{"compound": "CsKF2 (cesium potassium fluoride)", "space_group": "P4/mmm", "system": "(110) slab, 5.7 Å film", "method": "r2SCAN+D3(BJ)", "electron affinity [eV]": 0.4}
{"compound": "Sb6STe8", "space_group": "C2/m", "system": "nanosheet, 2 layers", "method": "PBE+D3(BJ)", "electron affinity [eV]": 4.3}
{"compound": "K2HCl", "space_group": "R-3m", "system": "(11-20) slab, 4.3 Å film", "method": "r2SCAN", "electron affinity [eV]": 0.5}
{"compound": "β-Si3N4", "space_group": "P63/m", "system": "(0001) surface, 4.4 Å film", "lab value": "Si3N4 (amorphous): electron affinity = 2 eV", "method": "PBEsol", "electron affinity [eV]": 4.6}
{"compound": "α-PbO", "space_group": "P4/nmm", "system": "nanosheet, 1 layer", "method": "HSE06@PBE", "electron affinity [eV]": 1.8}
{"compound": "Sn2AsBr", "space_group": "Pmn21", "system": "nanosheet, 2 layers", "method": "rev-vdW-DF2", "electron affinity [eV]": 4.9}
{"compound": "low cristobalite (SiO2)", "system": "(001) slab, 12.4 Å film", "lab value": "SiO2 (amorphous): electron affinity = 0.9 eV (300 K, approximate)", "method": "HSEsol", "electron affinity [eV]": 4.0}
{"compound": "Al4TeSeSO", "system": "nanosheet", "method": "PBEsol", "remark": "doubtful", "electron affinity [eV]": 4.3}
{"compound": "ZnGeBr6", "space_group": "R3", "system": "nanosheet, 1 layer", "method": "revPBE+D3", "electron affinity [eV]": 5.5}
{"compound": "ScInN2 (scandium indium nitride)", "space_group": "P4/mmm", "system": "(110) slab, 4.6 Å film", "method": "LDA", "electron affinity [eV]": 3.9}
{"compound": "BeZn2S2Te", "space_group": "Imm2", "system": "(010) slab, 5.9 Å film", "method": "HSE06@PBE", "electron affinity [eV]": 3.6}
{"compound": "BCT-ZnO", "system": "(100) slab, 5.6 Å film", "lab value": "ZnO (P63mc): electron affinity = 4.2 eV", "method": "PBE0@PBE", "electron affinity [eV]": 3.2}
{"compound": "c-BP", "system": "(110) slab, 16.0 Å film", "method": "PBEsol+D3", "electron affinity [eV]": 5.2}
{"compound": "BiSbS3", "space_group": "Cm", "system": "sheet, 1 layer", "method": "PBEsol+D3", "electron affinity [eV]": 4.9}
{"compound": "InGaSe2 (indium gallium selenide)", "system": "nanosheet", "method": "rSCAN", "electron affinity [eV]": 4.3}
{"compound": "2H beta-GaSe", "system": "nanosheet, 3 layers", "lab value": "GaSe (phase not stated): electron affinity = 3.35 eV", "method": "HSE06@PBE", "electron affinity [eV]": 3.7}
{"compound": "In5As2Sb3", "space_group": "I-4m2", "system": "(100) slab, 4.6 Å film", "method": "LAK", "electron affinity [eV]": 3.8}
{"compound": "Ge2PBr", "system": "sheet", "method": "r2SCAN", "electron affinity [eV]": 4.2}
{"compound": "SnSiO4", "space_group": "C2221", "system": "(110) slab, 5.1 Å film", "method": "LDA", "electron affinity [eV]": 5.9}
{"compound": "Sn2NBr", "space_group": "Pmn21", "system": "nanosheet, 1 layer", "method": "PBE0@PBE", "electron affinity [eV]": 4.4}
{"compound": "In3GaSb4 (indium gallium antimonide)", "space_group": "Cm", "system": "(010) slab, 11.5 Å film", "method": "PBE", "electron affinity [eV]": 4.0}
{"compound": "wurtzite AlN", "space_group": "P63mc", "system": "(10-10) slab, 5.4 Å film", "lab value": "AlN (wurtzite, P63mc): electron affinity = 1.9 eV (298 K)", "method": "PBEsol", "electron affinity [eV]": 3.2}
{"compound": "Pb2SnSe3", "space_group": "P-3m1", "system": "(11-20) surface, 8.6 Å film", "method": "PBEsol", "electron affinity [eV]": 3.8}
{"compound": "monoclinic InGaO3", "space_group": "C2/m", "system": "(001) slab, 11.8 Å film", "method": "PBE", "electron affinity [eV]": 6.0}